Computed values

Within LDA, yttrium bismuthide (YBi) (Pm3̄m) is found to have a density of states within about 0.2 eV of the Fermi level of 1.085 states/eV per atom.

Within PBEsol, NiAgCu₅ (R3m) (+2% biaxial strain in the (0001) plane) is found to have a density of states within about 0.2 eV of the Fermi level of 0.451 states/eV per atom, an energy relative to the unstrained cell of 8.500 meV/atom and a mean in-plane stress, positive in tension of 5.333 GPa.

Within PBEsol, La₄RhAg₂In (R3̄m) is found to have a density of states within about 0.2 eV of the Fermi level of 0.739 states/eV per atom.

Within r2SCAN, Li2Ga3AlIn2 (Immm) (on the lattice of Zn2Ga3AlIn2) is found to have a density of states within about 0.2 eV of the Fermi level of 0.337 states/eV per atom.

Within v2-sregTM, AlB2-type plutonium diboride (P6/mmm) (+1% uniaxial strain along [0001]) (remark: not the ground state) is found to have a density of states within about 0.2 eV of the Fermi level of 1.067 states/eV per atom, a mean Fermi velocity of 2.029 10⁵ m/s, a spin polarisation near the Fermi level of 60.77 % and a largest spin moment on one atom of 3.912 μB.

PtPdNi₅ (Imm2) (on the lattice of CoPdNi5) was studied in r2SCAN, where its density of states within about 0.2 eV of the Fermi level equals 1.109 states/eV per atom, its spin polarisation near the Fermi level equals -75.00 % and its largest spin moment on one atom equals 0.795 μB.

Within PBEsol, ordered LuSe₀.₈S₀.₂ (I4/mmm) (-2% biaxial strain in the (001) plane) is found to have a density of states within about 0.2 eV of the Fermi level of 0.336 states/eV per atom and a mean in-plane stress, positive in tension of -4.355 GPa.

Rh2Pd2SbAs (P4mm) (+1% uniaxial strain along [110]) was studied in r2SCAN, where its density of states within about 0.2 eV of the Fermi level equals 0.150 states/eV per atom, its energy relative to the unstrained cell equals 0.868 meV/atom and its uniaxial stress, positive in tension equals 1.636 GPa.

zirconium monogermanide (ZrGe) (P6₃/mmc) was studied in optB88-vdW, where its density of states within about 0.2 eV of the Fermi level equals 0.376 states/eV per atom and its mean Fermi velocity equals 4.515 10⁵ m/s.

Within PBEsol, A15 Nb₃Ir (+2.4% biaxial strain in the (111) plane) is found to have a density of states within about 0.2 eV of the Fermi level of 0.699 states/eV per atom, an energy relative to the unstrained cell of 19.30 meV/atom and a mean in-plane stress, positive in tension of 7.582 GPa.

Within PBEsol, Cd₄SnSe₅ (I4/mmm) is found to have a density of states within about 0.2 eV of the Fermi level of 0.175 states/eV per atom.

Within EV93, CuBeSe₂ (I4̄2d) (+1% uniaxial strain along [110], other dimensions held) is found to have a density of states within about 0.2 eV of the Fermi level of 0.708 states/eV per atom.